Simulation summary

We ran LAK on MnNi6Ga (P4/mmm) (-0.8% uniaxial strain along [001]) (remark: doubtful) and found that its total energy per atom referenced to zero strain is 0.159 meV atom⁻¹ and its σ (uniaxial, tension positive) is -0.667 GPa.